Calculated properties

TiN(111), with a full layer of O in the places of the next N, after adsorbing 19.4 F per nm², surface area of 0.93 nm² per cell | r2SCAN+rVV10 (remark: a rebuilt layer, which a real surface needn't reach; from a provisional projection) | mean F-Ti ICOHP for added fluorine bonded to 2 Ti -3.25 eV | average F–Ti ICOBI of added F atoms coordinated to 2 Ti 0.41
anatase TiO2 (001), hydroxylated with 4.7 terminal OH per nm², at a HF coverage of 4.7 per nm², surface area of 1.28 nm² per cell | r2SCAN+rVV10 (remark: a rebuilt layer, which a real surface needn't reach; from a provisional projection) | mean F-Ti ICOHP for added fluorine bonded to 1 Ti -5.16 eV | average F–Ti ICOBI of added F atoms coordinated to 1 Ti 0.71